Computed values

LAK on r²SCAN+rVV10 geometries predicts that HfS2 (P-3m1) with Cl on 5.56% of the S sites (1.7×10²¹ cm⁻³) (bulk layered crystal, periodic array of neutral dopants, at the undoped r2SCAN+rVV10 lattice, no spin-orbit coupling) (remark: not checked against measurements) has a Fermi level above the conduction band edge (undoped host with as many electrons in jellium) of 0.179 eV. LAK on r²SCAN geometries predicts that GaSb:Ge (F-43m, N_Ge = 2.7×10²⁰ cm⁻³, 1.56% of Ga sites) (periodically repeated neutral impurity, at the pure host's r2SCAN+rVV10 lattice constants, SOC not included) (remark: not checked against measurements) has a Fermi level above the conduction band edge (undoped host with as many electrons in rigid bands) of 0.349 eV and a density of states at the Fermi level (undoped host with as many electrons in rigid bands) of 2e+21 per eV per cm³.